optB88-vdW//rev-vdW-DF2 gives the reaction Rh(hfac)(CO)* → Rh(hfac)* + CO* on Rh(211) (hfac: hexafluoroacetylacetonate) (remark: this method puts whole depositions too far uphill) a reaction energy for separately adsorbed reactants and products of -0.12 eV.
LAK on r2SCAN geometries predicts that a Ga atom (bonded to 4 O; 3.04 Å from the defect) at an O vacancy holding two H (charge +2; as one H on metal and a hydroxyl; the missing O was bonded to 3 Ga; nearest metals Ga at 1.8 Å, Ga at 2.4 Å, Ga at 2.8 Å, Ga at 2.9 Å and Ga at 3.1 Å) in amorphous In-Ga-Zn-O (In:Ga:Zn = 1:4:1) (remark: such values missed their lab check; a learned potential made the glass; the sign means little, as η is near 1) has a ⁷¹Ga QCC (C_Q) of -23.1 MHz.
r2SCAN+rVV10//rev-vdW-DF2 gives Ru(EtCp)2 adsorbed on Ru/Si-terminated CsCl-type RuSi(110) (remark: the same calculation in rev-vdW-DF2 missed its lab check) an adsorption energy E_ads (negative = bound) of -1.07 eV and a ΔEf (vs. Ru(s), CH4(g), H2(g)) of 14.78 eV.
ωB97M-V//r2SCAN+rVV10 predicts that the reaction N-H* + Ru(C6H6)(chd) → N-Ru(chd)(C6H6·H)* (Ru(C6H6)(chd) = (benzene)(1,3-cyclohexadiene)ruthenium) on AlN(0001) fully covered by NH2 and NH3 in a 3:1 ratio, one per top Al site (supercell area of 1.00 nm²) (remark: r2SCAN+rVV10 missed its lab check on barriers; a higher saddle may lie on the way; a lower path may exist; the polar slab has an unscreened field) has an activation barrier relative to the adsorbed state of 3.86 eV and a transition-state energy referenced to the reactants at infinite separation of 3.12 eV.
DD-PBE0 on HSE06 geometries predicts that a complex of a N-on-C substitution and a vacant Si site (N_C–Va_Si) in 3C-carborundum (space group No. 216) (3C polytype, charge 0, spin 3/2, about C3v symmetry, nucleus: Si with 4 C at 1.84 to 1.90 Å, 1.84 Å from the atom with the most spin, mean of 6 alike) (remark: a state with opposed spins is lower; not HSE06's ground state) has a site spin magnetisation (Voronoi-cell integration) of 0.012 electrons.
HSE06-D3(BJ)//r2SCAN+rVV10 gives the reaction O-H* + Ru(tmm)(CO)3 → O-Ru(CO)3(tmm·H)* (Ru(tmm)(CO)3 = tricarbonyl(trimethylenemethane)ruthenium) at a full inhibitor layer of butyltrihydroxysilane (bound by Si(nBu)(OH)3 → SiC4H11O3* + H*; 2.8 per nm²), less one molecule per cell, on methylated amorphous SiO2 as a model for SiOCH, with 2.8 Si–CH3 nm⁻² and 1.4 OH nm⁻² (supercell area of 1.45 nm²) (remark: not checked against measurements; a surface atom is drawn up, over an unknown barrier; one patch of a glass that a learned potential made; the slab may have a lower form) an energy of the adsorbed products relative to the separated reactants of -0.16 eV.
PBE0-D3(BJ)//ωB97X-D3(BJ) predicts that the gas-phase dissociative ionization e⁻ + SnCp(OH) → Sn(OH) + Cp⁺ + 2 e⁻ (remark: not checked against measurements) has a 0 K thermochemical threshold energy of 10.91 eV.
r2SCAN predicts that an In atom (bonded to 5 O and 1 H; to 5 O without the defect; 1.83 Å from the defect) at an O vacancy holding one H (charge -1; as H on metal; the missing O was bonded to 3 In and 1 Zn; nearest metals Zn at 1.7 Å, In at 2.1 Å, In at 2.4 Å, In at 2.5 Å and In at 3.5 Å) in amorphous In-Ga-Zn-O (In:Ga:Zn = 3:1:2) (remark: such values missed their lab check, which had only other elements; a learned potential made the glass; it may ionize in a larger cell; metals trap two of the electrons, and in HSE06 such forms are almost never as stable as charge +1) has a QCC C_Q for In-115 of -196 MHz and an asymmetry parameter of the nuclear quadrupole interaction of 0.61.
r2SCAN+rVV10 gives the reaction NH2(surface) + 1/2 Br2(g) → Br(surface) + 1/2 N2(g) + H2(g) on restructured amorphous Si3N4 surface bearing NH2 and NH following exchange of 1.7 NH2 per nm² for bromine (cell area 1.16 nm²) (remark: not checked against measurements; its edge-sharing tetrahedra may be unusually reactive; one patch of a glass that a learned potential made) an average reaction energy from zero to this coverage of 0.02 eV.
HSE06 on r2SCAN geometries predicts that an O atom (bonded to 2 Ga and 2 Zn; 3.39 Å from the defect) at interstitial H (charge -1; as a hydroxyl; nearest metals Ga at 2.4 Å, Ga at 2.7 Å, In at 2.7 Å, Ga at 2.8 Å and Ga at 3.1 Å) in amorphous In-Ga-Zn-O (In:Ga:Zn = 2:1:1) (remark: such values missed their lab check; a learned potential made the glass; the structure isn't a minimum in HSE06; it may ionize in a larger cell; metals trap two of the electrons, and in HSE06 such forms are almost never as stable as charge +1; the sign means little, as η is near 1) has a ¹⁷O C_Q of 2.42 MHz.
B3LYP-D4/C-PCM gives the first intermediate in the aqueous cleavage of the Ge-O bond of Ge(OH)2F-OSiH3 (a cluster model of SiGe's oxide) by water (3 further explicit waters, in pure water, associative path; at this point: adduct) an internuclear distance of the scissile Ge–O bond to the leaving group of 1.783 angstrom.
r2SCAN on r2SCAN+rVV10 geometries gives an O atom (in C6H15O3Ti; bonded to H and Ti; accepting an H bond from O, donating an H bond to O) of the adsorbed product of the step O-Ti(OiPr)3* + H2O → O-Ti(OH)(OiPr)2* + iPrOH (earlier: Ti(OiPr)4 binds at O-H and loses OiPr as iPrOH) on hydroxylated anatase TiO2(001), with 4.7 terminal OH per nm² (coverage 0.78 per nm²) (remark: the real surface's full reconstruction is left out; the product may have lower forms) a Bader charge on O in the ground state of -1.22 e, a Bader charge of O with the core hole (hole charge included) of -0.76 e and an extra electrons in the adsorbate's Bader volumes with the core hole relative to the ground state (overestimate of charge transfer) of 0.24.
PBE0-D3(BJ)/SMD//B3LYP-D4 gives the aqueous cleavage of the Sn-O bond of Sn(CH3)(OH)2-OSn(OH)2CH3 (a cluster model of a tin-oxo resist) by F⁻ (3 additional explicit H₂O, etchant at 1 mol L⁻¹, path starting with binding of the new group at the metal center) (remark: this method missed its lab check; the change with temperature is unreliable; the metal has fewer neighbors than in many solids, so may react far more easily than its film; the metal may hold too few waters; ωB97M-V's barriers on metals are below measured ones; forms with a further bridge, which can be much lower, were left out) a log10 of the Eyring rate constant per bond (s⁻¹) at 80 °C and 1 M etchant of 7.2.
harmonic transition-state theory on rev-vdW-DF2 gives the reaction SiCl* → Cl* + Si* on Si-terminated C49-TiSi2(021) (axes a < c < b) (remark: this method missed its lab check on barriers) a log₁₀ of the forward rate constant kf (s⁻¹) at 200 °C of 5.0, a log₁₀ of the forward rate constant kf (s⁻¹) at 300 °C of 6.3, a log₁₀ of the forward rate constant kf (s⁻¹) at 400 °C of 7.2 and a log10 of the reverse rate coefficient in s⁻¹ per surface site at 300 °C, for unit coverages of the reacting species of 4.8.
B2GP-PLYP-D3(BJ)//ωB97X-D3(BJ) gives the LaI2⁺ + OH + 2e⁻ channel in electron ionization of gas-phase LaI2(OH) (remark: not checked against measurements) a 0 K thermochemical threshold energy of 11.23 eV.
ωB97M-V//r2SCAN+rVV10 gives butanal adsorbed on amorphous Si2N2O with 1.7 NH2, 3.4 OH and 3.4 NH per nm² (molecular adsorption, coverage 0.85 nm⁻²) (remark: not checked against measurements; one small patch, and a learned potential made the glass; the surface is metastable, as it has a lower form) an adsorption energy (negative if bound) of -1.34 eV.